Calculated properties

| crystal | space group | system | functional | volume per atom [A^3/atom] |
|---|---|---|---|---|
| CuFeCoAu | No. 25 | -0.8% biaxial strain in the (001) plane | GGA-PBE | 13.4 |
| W2MoSi6 | No. 21 | -1.5% uniaxial strain along [001] | r2SCAN+rVV10 | 13.2 |
| InScO3 | No. 160 | - | MACE-MPA-0 (machine-learned potential) | 13.2 |
| HfSi2O6 | C222 | - | PET-OMAD-S (machine-learned potential) | 16.9 |